Computed values

[AM05] WMo3S4Se4 (Cm, No. 8), neutral V_Se (site 4 of 4), 24-atom cell, from the pure elements (remark: doubtful: it includes the strain energy of another functional's geometry): defect formation enthalpy ΔH_f = 2.9 eV
[PBE] zinc-blende ZrC, neutral V_Zr, 32-atom cell, C-rich (remark: doubtful): defect formation enthalpy ΔH_f = 7.2 eV
[LDA] W2Mo2S5Se3 (P3m1), neutral W vacancy (next to 6 S), 36-atom cell, from the pure elements (remark: doubtful: it includes the strain energy of another functional's geometry): defect formation enthalpy ΔH_f = 6.0 eV
[rev-vdW-DF2] SnPtS2Se2 (Pm, No. 6), neutral V_S (next to 1 Pt and 2 Sn), 24-atom cell, from the pure elements: defect formation enthalpy ΔH_f = 1.9 eV
[PET-OMat-S (machine-learned potential)] Pt3PdSi4 (Pm, No. 6), neutral V_Pd, 32-atom cell, from the pure elements: defect formation enthalpy ΔH_f = 1.7 eV
[LDA] Ga6P2AsSb3 (Pm), neutral As-on-P antisite (site 1 of 2), 24-atom cell, from the pure elements (remark: doubtful: it includes the strain energy of another functional's geometry): defect formation enthalpy ΔH_f = 0.0 eV
[LDA] WSiC2 (P3m1, No. 156), neutral C_Si (site 1 of 2), 32-atom cell, from the pure elements (remark: doubtful: it includes the strain energy of another functional's geometry): defect formation enthalpy ΔH_f = 3.8 eV
[PET-OMat-S (machine-learned potential)] β1-NiZn, neutral Zn_Ni, 32-atom cell, Zn-rich: defect formation enthalpy ΔH_f = 0.1 eV
[AM05] ordered CdSe0.5Te0.5 (R3m, No. 160), neutral Te_Se, 28-atom cell, from the pure elements (remark: doubtful: it includes the strain energy of another functional's geometry): defect formation enthalpy ΔH_f = 0.3 eV
[PBE] Ni2Al5 (P6_3/mmc, No. 194), neutral C_i, 28-atom cell, Al-rich: defect formation enthalpy ΔH_f = 1.6 eV
[vdW-DF-cx] 2H-WS2, neutral V_W, 24-atom cell, W-rich (remark: doubtful: it includes the strain energy of another functional's geometry): defect formation enthalpy ΔH_f = 6.3 eV
[PBE] NbGe2 (P3212), neutral Ge-on-Nb antisite, 27-atom cell, Ge-rich: defect formation enthalpy ΔH_f = 2.4 eV
[LAK] ZrNi4Zn (F-43m, No. 216), neutral V_Zr, 24-atom cell, from the pure elements (remark: doubtful: it includes the strain energy of another functional's geometry): defect formation enthalpy ΔH_f = 3.3 eV
[SevenNet-l3i5+D3(BJ) (machine-learned potential)] ordered In0.25Ga0.75Se (P3m1, No. 156), neutral V_Se (site 4 of 4), 32-atom cell, from the pure elements: defect formation enthalpy ΔH_f = 1.5 eV
[PET-OMat-S (machine-learned potential)] SnS2, neutral Sn_S in a sheet, 36-atom cell, Sn-rich: defect formation enthalpy ΔH_f = 1.7 eV
[PET-OMat-S (machine-learned potential)] B1 PbS, neutral S_Pb, 32-atom cell, S-rich: defect formation enthalpy ΔH_f = 1.7 eV
[PBEsol] Ge11Si3 (P1), neutral Ge interstitial, 42-atom cell, Si-rich: defect formation enthalpy ΔH_f = 3.5 eV
[r²SCAN] TiW7 (P2/m, No. 10), neutral Ti_W (site 2 of 4), 32-atom cell, Ti-rich (remark: doubtful: it includes the strain energy of another functional's geometry): defect formation enthalpy ΔH_f = 0.0 eV
[rev-vdW-DF2] hexagonal GeSb4Te7, neutral V_Te (site 2 of 4), 36-atom cell, from the pure elements: defect formation enthalpy ΔH_f = 1.6 eV
[PBE] Ga4N2PAs (P3m1, No. 156), neutral V_N (site 2 of 2), 32-atom cell, from the pure elements: defect formation enthalpy ΔH_f = 1.5 eV
[LDA] Sb2SSeTe (R3m, No. 160), neutral Te_i, 35-atom cell, from the pure elements (remark: doubtful: it includes the strain energy of another functional's geometry): defect formation enthalpy ΔH_f = 1.8 eV
[PBEsol] NbMoAl10 (R-3, No. 148), neutral Mo_Al (next to 9 Al and 3 Nb), 48-atom cell, from the pure elements (remark: doubtful: it includes the strain energy of another functional's geometry): defect formation enthalpy ΔH_f = 0.4 eV
[PBE] AlAs (Imm2, No. 44), neutral Al_i, under -1.6% of biaxial strain in the (110) plane, 32-atom cell, Al-rich (remark: doubtful: it includes the strain energy of another functional's geometry): defect formation enthalpy ΔH_f = 3.9 eV
[rev-vdW-DF2] W3MoS2Se6 (Cm, No. 8), neutral Se_S (site 2 of 2), 24-atom cell, from the pure elements: defect formation enthalpy ΔH_f = 0.6 eV
[PET-OMat-S (machine-learned potential)] CdZnSiO4 (I2_12_12_1, No. 24), neutral Si_Cd, 28-atom cell, from the pure elements: defect formation enthalpy ΔH_f = 1.0 eV
[PET-MAD-S 1.6 (machine-learned potential)] ZrSnSe4 (C2/m), neutral Zr vacancy, 36-atom cell, from the pure elements (remark: doubtful: it includes the strain energy of another functional's geometry): defect formation enthalpy ΔH_f = 8.7 eV
[PBE+D3(BJ)] trigonal Se (P3221), neutral Se vacancy, 27-atom cell, from the pure elements: defect formation enthalpy ΔH_f = 1.4 eV
[PET-OMat-S (machine-learned potential)] HfZrTiN3 (P3m1, No. 156), neutral V_Hf, 24-atom cell, from the pure elements: defect formation enthalpy ΔH_f = 2.8 eV
[PBE] InAlO3 (R32), neutral O vacancy (4-fold site), 40-atom cell, from the pure elements: defect formation enthalpy ΔH_f = 3.3 eV
[LDA] Ga8Se5S3 (Cm), neutral S interstitial, 32-atom cell, from the pure elements (remark: doubtful: it includes the strain energy of another functional's geometry): defect formation enthalpy ΔH_f = 0.1 eV
[PET-OMat-S+D3(BJ) (machine-learned potential)] KAuS (Cmcm, No. 63), neutral V_S, 24-atom cell, from the pure elements: defect formation enthalpy ΔH_f = 2.5 eV
[PET-OMat-S+D3(BJ) (machine-learned potential)] 2H-MoS2, neutral S_i, 24-atom cell, S-rich: defect formation enthalpy ΔH_f = 2.4 eV